First-principles data

| formula | space group | case | functional | remark | result |
|---|---|---|---|---|---|
| KIrF6 | R-3m | - | PBEsol | - | formation energy from the elements -1.91 eV/atom |
| Ti4AuC2As | P-6m2 | uniaxially strained by +4.5% along [11-20], zero transverse strain | SOGGA11 | - | near-Fermi-level density of states (DOS, window half-width ≈ 0.2 eV) 0.774 states/eV per atom; elastic strain energy 18.72 meV per atom; uniaxial normal stress (compression negative) 9.742 GPa |
| RbCdBiBr6 | P312 | - | WC | doubtful: it relaxed to a cell whose proportions differ from the given one's by over 8% | electron effective mass m* 0.80 m_0 |
| Ba2SrY3Ag3Sn3 | Imm2 | (100) plane strained biaxially by +2%, remaining dimensions unchanged | PBEsol | - | computed energy gap 0.00 eV |
| Pd8Te | I4/mmm | +2.25% [110] uniaxial strain | LDA | - | near-Fermi-level density of states (DOS, window half-width ≈ 0.2 eV) 1.076 states/eV per atom |
| Sc2AsSb | Imma | - | MACE-MPA-0 (machine-learned potential) | - | formation energy from the elements -1.11 eV/atom |
| C10H12As2O4 | P-1 | - | LDA | doubtful: it includes the strain energy of another functional's geometry | formation energy from the elements -0.28 eV/atom |
| Co6CuAg | Pmm2 | external pressure of 2.5 GPa | HSE06 | doubtful: the cells may be in different spin or electronic states, so their differences needn't come from the stated change | near-Fermi-level density of states (DOS, window half-width ≈ 0.2 eV) 0.276 states/eV per atom; spin polarisation of the electronic states near the Fermi level -20.51 %; largest local magnetic moment (spin contribution) 2.158 μ_B |
| V3Mn2ReCo3Pt3 | P-1 | (100) biaxial strain, ε = +1.5% | LDA | doubtful | net magnetic moment μ 0.27 Bohr magnetons per atom |
| MnNiF6 | R-3 | - | r2SCAN | - | formation energy from the elements -2.53 eV/atom |
| BSe | R-3m | - | r2SCAN+rVV10 | - | cell volume per atom 16.3 Å3/atom |
| Cs3CrO8 | I-42m | - | vdW-DF2 | doubtful | mh* (harmonic average over directions) 5.878 m_0 |